Computed values

* Cd<sub>3</sub>FeC<sub>4</sub>O<sub>12</sub> (space group P-1, triclinic): PBE+U ΔE<sub>f</sub> -1.77 eV/atom
* CdZnO<sub>2</sub> (space group R3m, rhombohedral), +1% uniaxial deformation along [0001]: DFT (PBE) (remark: without LO-TO splitting) ω<sub>max</sub>(Γ) 510 1/cm
* SnSi<sub>2</sub> (space group I-4m2, tetragonal): DFT (PBEsol) calculated minimum vertical band gap 0.240 eV
* CdGeN2 (space group P3m1), +1% biaxial strain in the (10-10) plane: DFT (PBEsol) volume per atom 13.6 Å3/atom
* SnPtSe4, sheet: DFT (PBEsol) min. optical phonon freq. at Γ (imag. as negative) 78.31 1/cm
* BaNiV<sub>2</sub>O<sub>7</sub> (space group Pmmn, orthorhombic): PBE+U a-axis length 5.189 Å, unit cell dimension b 11.12 Å, lattice constant c 5.786 Å
* CoAgSb4 (space group P21/c): SevenNet-l3i5 (machine-learned potential) (remark: without LO-TO splitting) ω<sub>max</sub>(Γ) 234 1/cm
* Ti<sub>2</sub>SiO<sub>6</sub> (space group C2, monoclinic), -2% uniaxial deformation along [001]: DFT (PBEsol) (remark: doubtful) directionally averaged hole effective mass (harmonic mean) 2.132 m0